Calculated properties

According to r2SCAN shifted to the HSE06 gap, PbZn(SeO$_4$)$_2$ (R-3, #148) has a refractive index at long wavelengths of 1.93, an electronic permittivity of 3.74, a refractive index at 589 nm of 1.97, a birefringence at long wavelengths of 0.054, a birefringence at 589 nm of 0.058 and a Abbe number of 38.
At the r2SCAN+U+rVV10 shifted to the HSE06 gap level, Mo(SO$_4$)$_2$ (P-1, #2) shows a refractive index at long wavelengths of 1.91, an electronic permittivity of 3.64, a refractive index at 589 nm of 2.48, a birefringence at long wavelengths of 0.426, a birefringence at 589 nm of 1.710 and an onset of direct absorption at 1 per μm of 2.04 eV.
According to r2SCAN shifted to the HSE06 gap, RbNaMgP$_2$O$_7$ (Pna2$_1$, #33) has a refractive index at long wavelengths of 1.50, an electronic permittivity of 2.26, a refractive index at 589 nm of 1.51, a birefringence at long wavelengths of 0.007, a birefringence at 589 nm of 0.007 and a Abbe number of 81.
According to r2SCAN+rVV10 shifted to the HSE06 gap, C$_{14}$H$_{18}$N$_4$O$_4$S$_2$ (P-1, #2) has a refractive index at long wavelengths of 1.79, an electronic permittivity of 3.22, a refractive index at 589 nm of 1.89, a birefringence at long wavelengths of 0.460, a birefringence at 589 nm of 0.638 and an onset of direct absorption at 1 per μm of 3.28 eV.
At the r2SCAN+U shifted to the HSE06 gap level, KLi$_6$UO$_6$ (R-3m, #166) shows a refractive index at long wavelengths of 1.78, an electronic permittivity of 3.18, a refractive index at 589 nm of 1.81, a birefringence at long wavelengths of 0.053, a birefringence at 589 nm of 0.057 and a Abbe number of 41.
According to r2SCAN+rVV10 shifted to the HSE06 gap, TlIn$_2$NpI$_6$ (R3, #146) has a refractive index at long wavelengths of 2.14, an electronic permittivity of 4.57, a refractive index at 589 nm of 2.24, a birefringence at long wavelengths of 0.037, a birefringence at 589 nm of 0.042 and a Abbe number of 15.
According to r2SCAN shifted to the HSE06 gap + SOC, Rb$_2$NaNp$_3$O$_{12}$ (R-3m, #166) has a refractive index at long wavelengths of 2.05, an electronic permittivity of 4.21, a refractive index at 589 nm of 2.21, a birefringence at long wavelengths of 0.156, a birefringence at 589 nm of 0.298 and an onset of direct absorption at 1 per μm of 2.52 eV.
According to r2SCAN+rVV10 shifted to the HSE06 gap, tetragonal TlS (I4/mcm, #140) has a refractive index at long wavelengths of 2.96, an electronic permittivity of 8.77, a refractive index at 589 nm of 3.62, a birefringence at long wavelengths of 0.199, a birefringence at 589 nm of 0.034 and an onset of direct absorption at 1 per μm of 1.83 eV.
At the r2SCAN shifted to the HSE06 gap + SOC level, KBiSnS$_3$ (P2$_1$/m, #11) shows a refractive index at long wavelengths of 2.85, an electronic permittivity of 8.15, a refractive index at 589 nm of 3.32, a birefringence at long wavelengths of 0.159, a birefringence at 589 nm of 0.265 and an onset of direct absorption at 1 per μm of 1.71 eV.
At the r2SCAN+rVV10 shifted to the HSE06 gap level, C$_{14}$H$_{22}$N$_2$Sn (Cmcm, #63) shows a refractive index at long wavelengths of 1.83, an electronic permittivity of 3.35, a refractive index at 589 nm of 1.93, a birefringence at long wavelengths of 0.308, a birefringence at 589 nm of 0.439 and an onset of direct absorption at 1 per μm of 3.05 eV.
According to r2SCAN shifted to the HSE06 gap, Ag3SeF (P21/c) has a refractive index at long wavelengths of 2.97, an electronic permittivity of 8.84, a refractive index at 589 nm of 3.39, a birefringence at long wavelengths of 0.255, a birefringence at 589 nm of 0.577 and an onset of direct absorption at 1 per μm of 0.82 eV.
At the r2SCAN+rVV10 shifted to the HSE06 gap level, C$_{12}$H$_{15}$NO$_5$S (P2$_1$, #4) shows a refractive index at long wavelengths of 1.67, an electronic permittivity of 2.80, a refractive index at 589 nm of 1.70, a birefringence at long wavelengths of 0.168, a birefringence at 589 nm of 0.185 and a Abbe number of 37.
According to r2SCAN shifted to the HSE06 gap, LiPtInO$_4$ (Imma, #74) has a refractive index at long wavelengths of 2.09, an electronic permittivity of 4.38, a refractive index at 589 nm of 2.15, a birefringence at long wavelengths of 0.140, a birefringence at 589 nm of 0.157 and a Abbe number of 25.
At the r2SCAN shifted to the HSE06 gap level, NdAuO$_3$ (Pbcm, #57) shows a refractive index at long wavelengths of 2.24, an electronic permittivity of 5.01, a refractive index at 589 nm of 2.32, a birefringence at long wavelengths of 0.297, a birefringence at 589 nm of 0.347 and a Abbe number of 20.
At the r2SCAN shifted to the HSE06 gap level, GdWO$_4$Cl (C2/m, #12) shows a refractive index at long wavelengths of 1.89, an electronic permittivity of 3.57, a refractive index at 589 nm of 1.92, a birefringence at long wavelengths of 0.096, a birefringence at 589 nm of 0.104 and a Abbe number of 37.
At the r2SCAN shifted to the HSE06 gap level, AlVO$_4$ (C222$_1$, #20) shows a refractive index at long wavelengths of 1.62, an electronic permittivity of 2.64, a refractive index at 589 nm of 1.66, a birefringence at long wavelengths of 0.000, a birefringence at 589 nm of 0.001 and a Abbe number of 23.